When a Br atom (bonded to Si of the surface) of adsorbed atomic Br on clean NiSi(010) slab (Miller indices referred to the Pnma cell with b shortest) (coverage 0.89 × 10¹⁴ cm⁻²) is calculated with RPBE ΔSCF on r²SCAN+rVV10 geometries (remark: not checked against measurements; the thin slab distorts; the surface is metastable, as it has a lower form), the core-level Br 3d5/2 binding-energy shift (relative to Br bonded to H in gaseous HBr, after adding the adsorbate-free surface's work function) is -3.93 eV.
When a Br atom (bonded to 3 Cu of the surface; one of 2 alike) of reacted GeBr4 (split into Br2Ge (on Cu) and 2 × Br (on Cu)) on pristine Cu(111) (coverage 1.14 × 10¹⁴ cm⁻²) is calculated with PBEsol ΔSCF on r²SCAN+rVV10 geometries (remark: not checked against measurements; other products may be lower), the core-level Br 3d5/2 binding-energy shift (relative to Br bonded to Ge in gaseous GeBr4, after adding the adsorbate-free surface's work function) is -2.69 eV.